Compound & System & Method & Remark & Electric quadrupole coupling constant C_Q of the O-17 nucleus [MHz] \\
\hline
melt-quenched amorphous InGaZnO4 (quench rate 3 K/ps) & O atom (bonded to 3 Ga; 3.96 Å from the defect) at interstitial H (charge -1; as a hydroxyl; nearest metals Ga at 2.6 Å, Ga at 2.6 Å, Zn at 3.1 Å, Zn at 3.1 Å and Zn at 3.2 Å) & HSE06 on r²SCAN geometries & such values missed their lab check; a learned potential made the glass; metals trap two of the electrons, and in HSE06 such forms are almost never as stable as charge +1; includes a lasting rearrangement of the glass & 6.47 \\